Computed values

crystal, symmetry, functional, remark, result
Ho on GaP(001), -, r2SCAN with HSE06 band edges, this method failed a lab check: a barrier's change between two contacts on one III–V crystal; this method failed a lab check: a barrier's change between two nitrides or other such compounds on Si or Ge; 4f levels left out, n-type SBH 0.899 eV; p-type SBH 1.34 eV
"platinum(100) grown on titanium(101̄1), fit 3", -, r2SCAN+rVV10, -, work of separation 6.84 J m-2; shortest nearest-neighbor distance across the interface 2.46 Å; contact potential difference 1.78 eV
Pd₃S(110) grown on cubic tantalum nitride (100), -, r2SCAN+rVV10, -, work of separation 2.52 J m-2; shortest nearest-neighbor distance across the interface 2.35 Å; contact potential difference 1.90 eV
"interface of Ba₀.₅Ca₀.₅Zr₀.₇₅Ge₀.₂₅O₃ with strontium stannate, pseudomorphic on AgNbO₃(001)", -, a dielectric-dependent hybrid+SOC, this method failed a lab check: barrier for electrons, CBM of the second layer relative to the first layer -1.53 eV
aluminum(100) grown on Cu₂HgSiTe₄(001), -, r2SCAN+rVV10, this method failed a lab check: work of separation, work of separation 0.964 J m-2
"Cu₃Sn(100) grown on ruthenium dioxide (110), fit 3", -, r2SCAN+rVV10, -, work of separation 1.69 J m-2; shortest nearest-neighbor distance across the interface 1.91 Å; contact potential difference -0.775 eV
copper germanium telluride(010) slab, Imm2, r2SCAN+rVV10, -, work function 4.68 eV
Si0.65625Ge0.34375/Si0.90625Ge0.09375 on Si(001), -, HSE06+SOC, -, CBM of the second layer relative to the first layer -0.0876 eV; VBM of the first layer relative to the second layer 0.258 eV; theoretical band gap Eg of the first layer 0.875 eV; theoretical band gap Eg of the second layer 1.05 eV
ZrMo₂(110) contact to rhombohedral lanthanum aluminate (101̄4), -, r2SCAN+rVV10 with HSE06 band edges, this method failed a lab check: a barrier's change between two metals on one substrate, n-type SBH 1.13 eV; p-type SBH 4.11 eV
Fm-3m MgSe(100) on Pnma YCrO3(001), -, r2SCAN+rVV10 with HSE06 band edges, -, VBM of the film relative to the substrate 1.05 eV; CBM of the film relative to the substrate -0.845 eV
Ti₃Se₄(101̄0) grown on lanthanum monotelluride (100), -, r2SCAN+rVV10, -, work of separation 1.09 J m-2; shortest nearest-neighbor distance across the interface 2.93 Å; contact potential difference 1.93 eV
Ba₂ZnSb₂(110) grown on tin diselenide (0001), -, r2SCAN+rVV10, -, work of separation 0.683 J m-2; shortest nearest-neighbor distance across the interface 3.11 Å; interfacial dipole shift -2.88 eV
iridium trifluoride (101̄1) grown on potassium iodide (100), -, r2SCAN+rVV10, -, work of separation 1.20 J m-2; shortest nearest-neighbor distance across the interface 2.44 Å; interfacial dipole shift 1.57 eV
copper selenophosphate (010) grown on CaZnF₄(112), -, r2SCAN+rVV10, -, work of separation 0.504 J m-2; shortest nearest-neighbor distance across the interface 2.08 Å; interfacial dipole shift -0.711 eV
indium phosphide (100) grown on barium antimonate (112̄0), -, r2SCAN+rVV10, -, work of separation 1.26 J m-2; shortest nearest-neighbor distance across the interface 1.55 Å; interfacial dipole shift 0.136 eV
"potassium selenide (111) on Ga₂AsP(100) [zincblende (110)], fit 3", -, r2SCAN+rVV10 with HSE06 band edges, -, VBM of the film relative to the substrate 0.184 eV; CBM of the film relative to the substrate 1.38 eV